Simulation summary

formula, space group, system, method, result
wurtzite CdSe, -, Ir replacing Cd (Ir_Cd), DD-RSH-CAM, "distance from the Ir atom to its nearest neighbour, Se (charge +2) 2.37 Å; displacement of the Ir atom from the lattice site (charge +2) 0.10 Å; distance from the Ir atom to its nearest neighbour, Se (charge +1) 2.41 Å; displacement of the Ir atom from the lattice site (charge +1) 0.03 Å; distance from the Ir atom to its nearest neighbour, Se (charge 0) 2.51 Å; displacement of the Ir atom from the lattice site (charge 0) 0.02 Å"
MgZnSe2, P-4m2, "Ir on Mg's site, an ordered alloy", DFT-HSE06, "distance from the Ir atom to its nearest neighbour, Se (charge +2) 2.38 Å; displacement of the Ir atom from the lattice site (charge +2) 0.02 Å; distance from the Ir atom to its nearest neighbour, Se (charge +1) 2.42 Å; displacement of the Ir atom from the lattice site (charge +1) 0.02 Å; distance from the Ir atom to its nearest neighbour, Se (charge -1) 2.43 Å; displacement of the Ir atom from the lattice site (charge -1) 0.41 Å"